DFT results

| Compound | Theory | E above hull [meV atom⁻¹] | ρ [g cm⁻³] |
|---|---|---|---|
| double perovskite La2CoRuO6 | r²SCAN+U | 0.0 | 7.08 |